Simulation summary

Crystal & Theory & Valence band offset of Pb$_{2}$ZrTiO$_{6}$ with respect to Co$_{3}$O$_{4}$ [eV] \\
\hline
I4mm Pb$_{2}$ZrTiO$_{6}$(110) [perovskite (100)]/Fd-3m Co$_{3}$O$_{4}$(100) heterostructure & r²SCAN+rVV10 with HSE06 band edges & 1.24 \\